DFT results

Task: estimate the PET-OMAD-S (machine-learned potential) result for a sheet of ordered ReSe1.5Te0.5.
Answer: formation energy -0.13 eV/atom

Q: What does DFT-LDA give for Sc2YN3 [P-3m1]?
A: The formation energy is -2.28 eV/atom.

Task: estimate the DFT (PBE) result for Hg2Zn2STe3 [Pm] (remark: doubtful: it includes the strain energy of another functional's geometry).
Answer: formation energy -0.30 eV/atom

Task: estimate the DFT (PBE) result for LaNi2Sn2 [P4/nmm].
Answer: formation energy -0.57 eV/atom

Task: estimate the PET-OMAD-S (machine-learned potential) result for Sc2Zn2CP2 [P-6m2].
Answer: formation energy -0.53 eV/atom

Q: What does BLYP give for ordered InP0.5Sb0.5 [R-3m]?
A: The formation energy is 0.05 eV/atom.

Q: What does r2SCAN meta-GGA give for calcite CaCO3 [R-3c]?
A: The formation energy is -2.46 eV/atom.
As measured, CaCO3 (R-3c) has a formation enthalpy of -1206.9 kJ/mol (calcite).

Q: What does DFT-LDA give for Mg4NSbCl2 [I-4m2]?
A: The formation energy is -0.93 eV/atom.